| Compound | Space group | System | Method | Result |
|---|---|---|---|---|
| orthorhombic MoGe | Cmcm, #63 | with the lattice vectors of MoSi | revTPSS | density of states within about 0.2 eV of the Fermi energy 0.573 states/eV per atom; average electron speed at the Fermi level 3.431 10⁵ m/s |
| Ti6Al2As | P-62m | on the lattice of Ti6Ga2As | HSE | density of states within about 0.2 eV of the Fermi energy 0.603 states/eV per atom |